[r²SCAN] Si vacancy near the interface of coherently strained Si₀.₅Ge₀.₅ on a Si(001) substrate, depth in Si₀.₅Ge₀.₅ = 2.1 Å relative to interface 1, first-shell neighbours 1×Ge, 3×Si (remark: one site in one model; one charge is only metastable; the same calculation in HSE06 missed its lab check): -1/-2 CTL relative to the Si₀.₅Ge₀.₅ VBM = 0.45 eV